Task: estimate the r2SCAN result for HfMnGe (space group #189).
Answer: calculated band gap 0.00 eV